| Compound | Space group | Case | Theory | Remark | Result | measured |
|---|---|---|---|---|---|---|
| rock-salt KBr | Fm-3m | (001) surface, 19.7 Å film | WC | - | surface energy 0.10 J/m² | - |
| cubic Nb2Ru6B | Fm-3m, No. 225 | - | BEEF-vdW | - | density of states within about 0.2 eV of the Fermi level 0.705 states/eV per atom | - |
| cubic Cr3Al | Pm-3n, No. 223 | - | BLYP | - | density of states within about 0.4 eV of the Fermi level 0.681 states/eV per atom | - |
| trigonal ZrSn3S6Se2 | P3m1, No. 156 | arsenic replacing sulfur (As_S) (site 4 of 6), site fraction 1/18 | HSE06+D3(BJ) | - | substitution energy 2.35 eV | - |
| orthorhombic La5Ru2Zn | Fmmm, No. 69 | neutral nitrogen interstitial (N_i), periodic cell with 32 atoms | DFT-PBEsol | doubtful: it relaxed to a cell whose proportions differ from the given one's by over 8% | density of states within about 0.4 eV of the Fermi level 0.884 states/eV per atom | - |
| hexagonal CdSnS2 | P63mc, No. 186 | - | mBEEF | doubtful: it includes the strain energy of another functional's geometry | energy of formation -0.46 eV per atom | - |
| rhombohedral Fe3Ni5(11-20) slab | R3m, No. 160 | 3.7 Å thin film | DFT (r2SCAN) | - | density of states within about 0.2 eV of the Fermi level 0.743 states/eV per atom; spin polarisation near the Fermi level -68.11 %; largest spin moment on one atom 3.217 μB | - |
| antiperovskite Ti3TlC | - | - | HSEsol | - | bulk modulus 176 GPa | - |
| Zr4VC2N3 | Imm2 | - | DFT (r2SCAN) | - | lattice constant a 3.240 Å; lattice constant b 4.525 Å; lattice constant c 16.13 Å | - |
| tetragonal BaCoNiP2 | I-4m2, No. 119 | - | DFT-PBEsol | - | volume 17.4 Å³ per atom | - |
| TaMo3Se2S4Te2 | Cm | - | HSE06+D3(BJ) | - | calculated band gap 0.00 eV | - |
| orthorhombic TiVO4 | Pmc21, No. 26 | neutral missing oxygen atom (Va_O) (next to 2 Ti and 1 V), 24-atom supercell, elemental reference states | DFT (r2SCAN) | - | defect formation energy 4.96 eV | - |
| Hg2Sn4TeSSe4 | Cmmm | - | r2SCAN-L | doubtful: it includes the strain energy of another functional's geometry | energy of formation -0.28 eV per atom | - |
| orthorhombic ordered In0.8Al0.2As0.2Sb0.8 | Imm2, No. 44 | germanium replacing antimony (Ge_Sb) (site 2 of 4), site fraction 1/12 | hybrid DFT (HSE06) | - | substitution energy 1.14 eV | - |
| monoclinic In2Ga5P4As3 | Cm, No. 8 | neutral missing gallium atom (v_Ga) (site 4 of 5), 28-atom supercell, elemental reference states | DFT (LDA) | doubtful: it includes the strain energy of another functional's geometry | defect formation energy 4.04 eV | - |
| TaNb2WC3 | R3m | neutral W-on-Ta antisite, 28-atom cell | PBEsol+DMFT | - | largest lasting moment of a d shell in the paramagnet 0.088 μB; largest instantaneous moment of a d shell 1.679 μB | - |
| rhombohedral SrNiH6 | R-3m, No. 166 | neutral missing strontium atom (v_Sr), 32-atom supercell, elemental reference states | DFT (r2SCAN) | - | defect formation energy 9.13 eV | - |
| Mg3VO4 | Pm-3m | - | PBEsol+SOC | - | largest spin moment on one atom 2.409 μB; largest orbital moment on one atom, in size 0.030 μB | - |
| Nb4NiP | P4/mcc | (101) surface, 5.8 Å film | PET-OMat-S (machine-learned potential) | - | surface energy 2.13 J/m² | - |
| tetragonal PtCu3(100) slab | I4/mmm, No. 139 | 5.6 Å thin film | MEAM (force field) | - | surface energy 1.67 J/m² | - |
| orthorhombic SiSe2 | Ibam, No. 72 | cadmium replacing silicon (Cd_Si), site fraction 1/12 | r2SCAN+rVV10 | - | calculated widest gap near the Fermi level 1.845 eV; calculated gap between filled and empty levels 0.000 eV | undoped SiSe2 (phase not stated): band gap = 2.4 eV |
| ZnTiO3 | Cmc21 | (010) surface, 6.8 Å film | DFT (r2SCAN) | - | ionization potential 6.60 eV | - |
| rhombohedral NpO2F2 | R-3m, No. 166 | two-dimensional (2D) nanosheet, 1L | HSE12s | - | electron affinity 5.86 eV | - |
| tetragonal Al2SiSe | I-42d, No. 122 | - | SevenNet-l3i5 (machine-learned potential) | - | bulk modulus 60 GPa | - |